Calculated properties

crystal  case  theory  remark  ⁶⁷Zn isotropic hyperfine parameter A_iso [MHz]  smallest-magnitude principal value of the ⁶⁷Zn hyperfine tensor [MHz]  zinc-67 principal hyperfine parameter A of intermediate magnitude [MHz]  principal ⁶⁷Zn hyperfine coupling constant of largest magnitude [MHz]
non-crystalline In–Ga–Zn oxide with [In]:[Ga]:[Zn] = 1:3:6  Zn atom (neighbours O at 1.93, 1.98 and 2.04 Å; nearest metal Zn at 2.80 Å; 1.58 Å from the defect) at an O vacancy with one H 2.4 Å away (charge 0; as H on metal; the missing O was bonded to 1 Ga and 2 Zn; the metals nearest to the vacant site are Zn at 1.6 Å, Ga at 1.8 Å, Ga at 2.7 Å, Zn at 2.9 Å and Zn at 3.4 Å)  LAK on r²SCAN geometries  not checked against measurements; a learned potential made the glass; the isotropic part lacks core polarization; this form is never the stable one in HSE06  306  295  295  328